Simulation summary

Within r²SCAN+rVV10, FE KNbO<sub>3</sub> (tetragonal, P4mm, (001) orientation) between the Ir-terminated faces of two IrAl(001) electrodes shorted together (16 cation planes thick, ending in NbO2 below and KO above, CsCl-type IrAl strained to fit the film, abrupt single-domain model, polarized toward the top interface, reached by spontaneous reversal from the opposite polarity) (remark: not checked against measurements; the electrode is strained by up to 6.1%; sensitive to the k-mesh; carriers spilled into the film in r2SCAN+rVV10, so barriers and fields reflect a pinned band edge, not the interface) is found to have an electric displacement field at the center of the film of 32.8 μC/cm².

a shorted capacitor of polar (Pca21) Hf0.5Zr0.5O2 (001) between O-ended RuO2(100) electrodes (8 cation planes thick, ordered alloy, rutile RuO2 strained to fit the film, abrupt single-domain model, polarization counted from cubic fluorite, with 1/2 H added for each outermost cation at its top interface, polarized away from the top interface) was studied in r²SCAN+rVV10 (remark: not checked against measurements; sensitive to spin), where its electric displacement field at the center of the film equals 39.0 μC/cm².

Within r²SCAN+rVV10, a tetragonal KNbO<sub>3</sub>(001) film (space group P4mm) between two short-circuited NbO<sub>2</sub>-terminated SrNbO<sub>3</sub>(001) electrodes (17 cation planes thick, ending in KO, cubic perovskite SrNbO3 strained to fit the film, started as one domain, polarity named as it started) (remark: not checked against measurements; the film split into two opposed domains, so its polarization and field are only means; sensitive to the k-mesh; carriers spilled into the film in r2SCAN+rVV10, so barriers and fields reflect a pinned band edge, not the interface; rough, as the potential in the film isn't linear) is found to have an electric displacement field at the center of the film of 8.5 μC/cm².